Calculated properties

polar orthorhombic HfO2 (space group 29) with cation-site Lu at 6.25% and compensating O vacancies on 1.56% of the O sublattice (ε_biax = +2%, (111) film, one Hf30Lu2O63 SQS, monodomain, axes: 1 long, 3 along P (P = 0 in fluorite)) was studied in LDA (remark: not checked against measurements), where its e33 equals -1.15 C m⁻², its e31 equals -1.57 C m⁻², its e32 equals -1.38 C m⁻², its e15 equals -0.20 C m⁻² and its e24 equals 0.75 C m⁻².
Within r2SCAN, polar orthorhombic (Pca21) Hf0.5Zr0.5O2 with Ga on 3.12% of the cation sites and P on 3.12% of the cation sites (stress-free, one quasi-random Hf15Zr15GaPO64 cell, single domain, axis 1 the long one and 3 along the polarization as counted from fluorite) (remark: not checked against measurements) is found to have an e33 of -1.54 C m⁻², an e31 of -2.50 C m⁻², an e32 of -1.98 C m⁻², an e15 of -0.33 C m⁻² and an e24 of 0.69 C m⁻².
polar orthorhombic (space group No. 29) Hf0.5Zr0.5O2 co-substituted with La (6.25% of cation sites) and Gd (6.25% of cation sites) plus compensating O-site vacancies (3.12% of O sites) (zero external stress, one Hf14Zr14La2Gd2O62 SQS supercell, one domain, index 1 for the long axis and 3 for the polar axis, pointing along P relative to fluorite) was studied in r2SCAN (remark: not checked against measurements), where its e33 equals -0.83 C m⁻², its e31 equals -0.74 C m⁻², its e32 equals -1.05 C m⁻², its e15 equals 0.08 C m⁻² and its e24 equals 0.67 C m⁻².
Within r2SCAN+rVV10, polar orthorhombic Hf0.5Zr0.5O2 (space group 29) with cation-site Sr at 6.25% and compensating O vacancies on 3.12% of the O sublattice (ε_biax = +2%, (001) film, one Hf15Zr15Sr2O62 SQS, monodomain, axes: 1 long, 3 along P (P = 0 in fluorite)) (remark: not checked against measurements) is found to have an e33 of -1.98 C m⁻², an e31 of -2.49 C m⁻², an e32 of -2.14 C m⁻², an e15 of -0.64 C m⁻² and an e24 of 0.34 C m⁻².